Computed values

Task: estimate the r2SCAN+rVV10 result for Bi<sub>11</sub>Te<sub>10</sub>Se<sub>4</sub>Cl<sub>6</sub>(0001) (R-3m).
Answer: workfunction 6.93 eV

Task: estimate the r2SCAN meta-GGA result for Cr<sub>4</sub>ReB<sub>3</sub>(102) (I4/mcm).
Answer: workfunction 4.52 eV

Q: What does r2SCAN+rVV10 give for Ba<sub>3</sub>Th<sub>2</sub>Ge<sub>3</sub>(0001) (P6<sub>3</sub>/mcm)?
A: The workfunction is 2.53 eV.

Q: What does r2SCAN meta-GGA give for the (20-1) surface of Ti10O19 (C2/m)?
A: The workfunction is 4.25 eV.

Q: What does r2SCAN meta-GGA give for the (101) surface of L10 NiPt (P4/mmm)?
A: The workfunction is 4.99 eV.

Q: What does r2SCAN meta-GGA give for Ti<sub>2</sub>AuO(10-11) (P6<sub>3</sub>/mmc)?
A: The workfunction is 3.95 eV.

Task: estimate the rev-vdW-DF2 result for Hf<sub>2</sub>N<sub>3</sub>H<sub>2</sub>(0001) (R-3m).
Answer: workfunction 2.51 eV

Task: estimate the r2SCAN meta-GGA result for A15 Zr<sub>3</sub>Sn(111) (Pm-3n).
Answer: workfunction 3.57 eV

Task: estimate the r2SCAN meta-GGA result for the (101) surface of Zr5AgIn2 (I4/mcm).
Answer: workfunction 3.80 eV

Q: What does r2SCAN meta-GGA give for Y<sub>2</sub>Ru<sub>3</sub>Ir(21-31) (R-3m)?
A: The workfunction is 3.36 eV.

Task: estimate the r2SCAN meta-GGA result for Sc<sub>3</sub>Sb<sub>2</sub>Se(010) (Immm).
Answer: workfunction 3.54 eV

Task: estimate the r2SCAN meta-GGA result for alpha-Ti<sub>2</sub>O<sub>3</sub>(11-23).
Answer: workfunction 2.94 eV
Measurements on Ti2O3 (R-3c) find a work function of 3.9 eV (single crystal, (10-12) face, UHV cleaved).

Q: What does r2SCAN meta-GGA give for the (111) surface of Pt4Cu2ZnAl (P4/mmm)?
A: The workfunction is 4.76 eV.

Task: estimate the r2SCAN meta-GGA result for NiPt<sub>6</sub>Al<sub>2</sub>(001) (Fmmm).
Answer: workfunction 5.16 eV

Q: What does r2SCAN+rVV10 give for La<sub>10</sub>C<sub>2</sub>O<sub>3</sub>N<sub>5</sub>(101) (C2/m)?
A: The workfunction is 2.21 eV.

Q: What does DFT-LDA give for YPdPt<sub>2</sub>(110) (P4/mmm)?
A: The workfunction is 4.59 eV.

Q: What does r2SCAN meta-GGA give for Os<sub>2</sub>VGa(221) (Fm-3m)?
A: The workfunction is 4.37 eV.

Task: estimate the r2SCAN meta-GGA result for Ti<sub>3</sub>Ga<sub>2</sub>N<sub>2</sub>(10-10) (P6<sub>3</sub>/mmc).
Answer: workfunction 3.57 eV

Q: What does r2SCAN+rVV10 give for the (10-1) surface of NiTe3 (C2/m) (no spin)?
A: The workfunction is 4.71 eV.

Q: What does r2SCAN meta-GGA give for Zr<sub>2</sub>Ge<sub>3</sub>(113) (Pmmn)?
A: The workfunction is 4.21 eV.

Q: What does r2SCAN meta-GGA give for W<sub>4</sub>BeB<sub>4</sub>(11-2) (C2/m)?
A: The workfunction is 4.72 eV.

Q: What does r2SCAN meta-GGA give for FeCo<sub>2</sub>Si<sub>3</sub>(301) (P2<sub>1</sub>2<sub>1</sub>2<sub>1</sub>)?
A: The workfunction is 5.08 eV.

Task: estimate the r2SCAN meta-GGA result for Ta<sub>2</sub>MnCo<sub>3</sub>(20-25) (R-3m).
Answer: workfunction 4.07 eV

Task: estimate the r2SCAN+rVV10 result for the (011) surface of TiSb2 (Pnnm).
Answer: workfunction 4.45 eV